## MoSeTe (P3m1, no. 156), +1.5% biaxial strain in the (0001) plane
PBE+D3(BJ) results
calculated Eg^dir: 0.563 eV

## Sb2S3, sheet, -0.8% uniaxial strain along a shortest lattice vector
PBE+D4 results
E_vac − E_CBM: 4.94 eV

## MoReS3Te (P3m1), -1.5% biaxial strain in the (0001) plane, other dimensions held
PBE+D3(BJ) results
average nearest-neighbor distance ⟨dNN⟩: 2.446 Å
minimum distance from Re to its nearest neighbors: 2.346 Å
largest Re–ligand distance in the first coordination shell: 2.346 Å

## half-Heusler LaPtBi (F-43m)
GGA-PBE results
average volume per atom: 28.2 Å3/atom